## Ir2 Si1 Sn1 Sr1 (space group P4/nmm)
r2SCAN meta-GGA results
theoretical band gap: 0.00 eV

## Hf1 Rh1 Sn1 (space group P$\bar{6}$2c)
r2SCAN meta-GGA results
theoretical band gap: 0.00 eV

## C5 Ta6 (space group C2/m)
DFT (PBE) results
theoretical band gap: 0.00 eV

## Tl2HgZnF6 (space group R-3)
HSE06 hybrid DFT results
theoretical band gap: 4.68 eV

## Ba2 Cr1 O6 Ru1 (space group P$\bar{6}$m2)
r2SCAN meta-GGA results
theoretical band gap: 0.83 eV

## Al2 Co1 Ni1 (space group P4/mmm)
r2SCAN meta-GGA results
theoretical band gap: 0.00 eV

## Br6 Cs1 Ta1 (space group F$\bar{4}$3m)
r2SCAN+rVV10 results
theoretical band gap: 2.15 eV

## Ge1 La1 Nd1 S1 (space group I$\bar{4}$m2)
r2SCAN+rVV10 results
remark: 4f levels left out
theoretical band gap: 0.00 eV

## Br6 Cr1 Cs1 Ni1 (space group F$\bar{4}$3m)
DFT (PBE) results
theoretical band gap: 0.00 eV

## La1 O4 Ta1 (space group I4$_1$/a)
HSE06 hybrid DFT results
theoretical band gap: 6.38 eV

## SmPt2B (space group P6222)
DFT (PBE) results
remark: 4f levels left out
theoretical band gap: 0.00 eV

## Bi1 K2 Tl2 (space group Cmce)
DFT (PBE) results
theoretical band gap: 0.48 eV